crystal; space group; case; method; remark; formation energy [eV]
Sr₃Pt₄Zn₄; I-42m, no. 121; neutral C at an interstitial site (Cᵢ), 33 atoms per supercell, pure elements as reference; r2SCAN; doubtful; 2.02
In₈PAs₃Sb₄; R3m, no. 160; neutral P self-interstitial (Pᵢ), 48 atoms per supercell, pure elements as reference; r2SCAN; -; 1.87
platinum sesquisulfide; R-3m, no. 166; neutral S vacancy defect (VS) (site 2 of 3), S-rich environment, 30 atoms per supercell; rev-vdW-DF2; doubtful: it includes the strain energy of another functional's geometry; 2.19
In₃GaAl₂P₆; Cm, no. 8; neutral Al vacancy defect (VAl) (site 1 of 2), 36 atoms per supercell, pure elements as reference; PBEsol; doubtful; 3.73
ordered In₀.₈₇₅Ga₀.₁₂₅Sb; Pmm2, no. 25; neutral In vacancy defect (VIn) (site 1 of 5), 32 atoms per supercell, pure elements as reference; r2SCAN; doubtful; 2.71
Cd₇HgSe₇Te; P3m1, no. 156; neutral Se vacancy defect (VSe) (site 5 of 7), 48 atoms per supercell, pure elements as reference; PBEsol; -; 2.84
Ge₃Sb₂SeTe₅; Cm, no. 8; neutral Ge vacancy defect (VGe) (site 1 of 3), 33 atoms per supercell, pure elements as reference; vdW-DF-cx; doubtful: it includes the strain energy of another functional's geometry; 0.46
Mg₃Cd₂Zn₃O₈; P3m1, no. 156; neutral Zn-on-Cd antisite defect (ZnCd) (site 1 of 2), 64 atoms per supercell, pure elements as reference; PBEsol; -; -1.11
Ga₃Al₂BAs₆; P3m1, no. 156; neutral As vacancy defect (VAs) (site 2 of 6), 48 atoms per supercell, pure elements as reference; r2SCAN; doubtful; 4.16
Ta₄AuC₂P; P-6m2, no. 187; neutral Au vacancy defect (VAu), 32 atoms per supercell, pure elements as reference; OFR2; doubtful: it includes the strain energy of another functional's geometry; 2.44
KH₃O₂; P2₁/c, no. 14; neutral O vacancy defect (VO) (3-fold site), 24 atoms per supercell, pure elements as reference; LAK; doubtful: it includes the strain energy of another functional's geometry; 4.04
Ta2NbN3; P63/mmc; neutral N vacancy (next to 3 Nb and 3 Ta), 48-atom cell, from the pure elements; MACE-MPA-0 (machine-learned potential); -; 2.47